Computed values

At the DFT (PBEsol) level, L12 ScIn3 shows a mean free path of electrons at 300 K of 8.545 nm.

At the DFT (PBEsol) level, cubic YCu (space group #221) shows a mean free path of electrons at 300 K of 6.718 nm.

According to DFT (PBEsol), rock salt lanthanum monotelluride (space group #225) has a mean free path of electrons at 300 K of 5.977 nm.

According to DFT (PBEsol), Zr3Al (space group Pm-3m) has a mean free path of electrons at 300 K of 4.871 nm.

According to r2SCAN meta-GGA, C15 ZrZn2 (space group Fd-3m) (remark: doubtful) has a mean free path of electrons at 300 K of 1.465 nm.

At the DFT (PBEsol) level, rock salt scandium monosulphide (space group #225) shows a mean free path of electrons at 300 K of 3.141 nm.

According to DFT (PBEsol), B2 TaMo (superlattice with 1/1 periodicity) has a mean free path of electrons at 300 K of 17.02 nm.

At the DFT (PBEsol) level, fcc Ca (space group Fm-3m) (+4.5% shear strain between [001] and [110]) shows a mean free path of electrons at 300 K of 18.39 nm.